| crystal | symmetry | case | method | remark | result | experiment |
|---|---|---|---|---|---|---|
| AlInN5Sc3 | Cm | (100) biaxial strain, ε∥ = +3.6%, ε⊥ = 0 | DFT-r2SCAN | - | average distance from each atom to its closest neighbor 2.195 Å; distance from nitrogen to the closest atom in its first coordination shell 2.149 Å; maximum first-shell bond length around nitrogen 2.466 Å | - |
| FeMnTe2 | - | sheet, εyy = +2%, other strain components zero, y in-plane and ⊥ shortest lattice vector | DFT-PBEsol | - | average distance from each atom to its closest neighbor 2.549 Å; thickness d from the bottommost to the topmost atom 3.593 Å; distance from iron to the closest atom in its first coordination shell 2.549 Å; maximum first-shell bond length around iron 2.565 Å | - |
| Co3NiSi8 | Pmmm | ε = +4.5% along [100], all other strain components zero | DFT-PBE | - | average distance from each atom to its closest neighbor 2.332 Å; distance from nickel to the closest atom in its first coordination shell 2.375 Å; maximum first-shell bond length around nickel 2.386 Å | - |
| K | Im-3m | - | DFT-PBEsol | doubtful | average distance from each atom to its closest neighbor 4.474 Å; lattice constant a 5.166 Å; K-site bond length averaged over the 8 nearest neighbours 4.474 Å | a = 5.23 Å |
| LaLuO7Si2 | C2 | sheared by +4.5% between the [100] and [010] axes | DFT-r2SCAN | - | average distance from each atom to its closest neighbor 1.743 Å; distance from oxygen to the closest atom in its first coordination shell 1.618 Å; maximum first-shell bond length around oxygen 1.667 Å | - |
| O8Sn3Ti | Immm | ε = -4.5% along [100], all other strain components zero | DFT-PBE | - | average distance from each atom to its closest neighbor 1.991 Å; distance from titanium to the closest atom in its first coordination shell 1.942 Å; maximum first-shell bond length around titanium 2.008 Å | - |
| beta-quartz GeO2 | - | - | DFT-PBE | doubtful | average distance from each atom to its closest neighbor 1.752 Å; Ge-site bond length averaged over the 4 nearest neighbours 1.752 Å | - |
| GeO2Sn | - | sheet | DFT-PBE | - | average distance from each atom to its closest neighbor 2.001 Å; thickness d from the bottommost to the topmost atom 2.285 Å; lattice constant a 3.181 Å; b-axis lattice constant 4.898 Å; average distance from the O site to the atoms in its nearest-neighbour shell 2.254 Å | - |
| GeZrO4 | Cmmm | +2% uniaxial strain along [010], other dimensions held | DFT-PBEsol | - | average distance from each atom to its closest neighbor 1.949 Å; distance from germanium to the closest atom in its first coordination shell 1.896 Å; maximum first-shell bond length around germanium 1.975 Å | - |
| GaIn10Sn | C2 | (001) biaxial strain, ε∥ = +2.4%, ε⊥ = 0 | DFT-PBE | - | average distance from each atom to its closest neighbor 3.370 Å; distance from gallium to the closest atom in its first coordination shell 3.345 Å; maximum first-shell bond length around gallium 3.473 Å | - |
| InSbSeTe2 | - | sheet, keeping the BiSbSeTe2 lattice | DFT-PBE | - | average distance from each atom to its closest neighbor 2.960 Å; thickness d from the bottommost to the topmost atom 6.742 Å; In-site bond length averaged over the 6 nearest neighbours 2.963 Å | - |
| GaIn5N6 | P3m1 | ε = +2.4% along [0001], all other strain components zero | DFT-PBEsol | - | average distance from each atom to its closest neighbor 2.116 Å; distance from nitrogen to the closest atom in its first coordination shell 1.952 Å; maximum first-shell bond length around nitrogen 2.208 Å | - |
| CdTiN2 | R-3m | +1.6% biaxial strain in the (0001) plane, other dimensions held | DFT-PBEsol | - | average distance from each atom to its closest neighbor 2.189 Å; distance from nitrogen to the closest atom in its first coordination shell 2.109 Å; maximum first-shell bond length around nitrogen 2.109 Å | - |
| tetragonal Si3W5 | - | ε = +2% along [001], all other strain components zero | DFT-PBEsol | - | average distance from each atom to its closest neighbor 2.528 Å; distance from tungsten to the closest atom in its first coordination shell 2.519 Å; maximum first-shell bond length around tungsten 3.242 Å | - |
| C5Ta2Ti2V | R-3m | (0001) biaxial strain, ε∥ = +3%, ε⊥ = 0 | DFT-PBE | - | average distance from each atom to its closest neighbor 2.215 Å; distance from carbon to the closest atom in its first coordination shell 2.179 Å; maximum first-shell bond length around carbon 2.260 Å | - |
| NbSe3TeW | P3m1 | (0001) biaxial strain, ε∥ = +2%, ε⊥ = 0 | rev-vdW-DF2 | - | average distance from each atom to its closest neighbor 2.625 Å; distance from tellurium to the closest atom in its first coordination shell 2.745 Å; maximum first-shell bond length around tellurium 2.745 Å | - |
| Ge2N4Si | I-42d | (001) biaxial strain, ε∥ = -1.5%, ε⊥ = 0 | DFT-PBEsol | - | average distance from each atom to its closest neighbor 1.759 Å; distance from nitrogen to the closest atom in its first coordination shell 1.730 Å; maximum first-shell bond length around nitrogen 1.832 Å | - |
| NbSe4Sn | - | sheet | DFT-PBEsol | - | average distance from each atom to its closest neighbor 2.609 Å; thickness d from the bottommost to the topmost atom 3.145 Å; lattice constant a 3.576 Å; b-axis lattice constant 6.707 Å; Se-site bond length averaged over the 3 nearest neighbours 2.663 Å | - |
| Sn2SSeTe2 | Cm | on the lattice of Mo2SSeTe2 | rVV10 | - | average distance from each atom to its closest neighbor 2.714 Å; Sn-site bond length averaged over the 6 nearest neighbours 2.957 Å | - |
| CuIr | P-6m2 | (0001) biaxial strain, ε∥ = +2.25%, ε⊥ = 0 | DFT-PBEsol | - | average distance from each atom to its closest neighbor 2.650 Å; distance from copper to the closest atom in its first coordination shell 2.650 Å; maximum first-shell bond length around copper 2.714 Å | - |
| Zn3GeO4 | Cm | on the lattice of Sn3GeO4 | r2SCAN+rVV10 | - | average distance from each atom to its closest neighbor 1.947 Å; Zn-site bond length averaged over the 4 nearest neighbours 2.108 Å | - |
| rock-salt HfN | Fm-3m | +3% biaxial strain in the (001) plane, other dimensions held | DFT-r2SCAN | - | average distance from each atom to its closest neighbor 2.256 Å; distance from hafnium to the closest atom in its first coordination shell 2.256 Å; maximum first-shell bond length around hafnium 2.323 Å | - |
| Co4MnP4W3 | Pm | (010) biaxial strain, ε∥ = +1.6%, ε⊥ = 0 | DFT-PBEsol | - | average distance from each atom to its closest neighbor 2.282 Å; distance from manganese to the closest atom in its first coordination shell 2.396 Å; maximum first-shell bond length around manganese 2.552 Å | - |
| O4TiW | Cmmm | sheared by +1.12% between the [100] and [010] axes | DFT-PBEsol | - | average distance from each atom to its closest neighbor 1.971 Å; distance from titanium to the closest atom in its first coordination shell 1.962 Å; maximum first-shell bond length around titanium 1.994 Å | - |